| Compound | System | Functional | Mean separation of the defect's beryllium atom from 2 neighbouring nitrogen atoms [Å] | Mean separation of the defect's silicon atom from 4 neighbouring nitrogen atoms [Å] |
|---|---|---|---|---|
| AlN | Si–Be complex (SiAl–BeAl), Cs geometry, charge q = +1 | PBEsol at r2SCAN's lattice | 1.712 | 1.781 |